DFT results

crystal  method  minimum adsorbate–surface Ti–N distance [angstrom]  shortest Ti-Ti bond length at the adsorbate/surface interface [angstrom]  minimum adsorbate–surface Br–Ti distance [angstrom]  intramolecular Ti–Br bond length of the adsorbed species [angstrom]
TiBr2 adsorbed on N/Ti-terminated TiN(100)  rev-vdW-DF2  1.89  2.97  2.81  2.44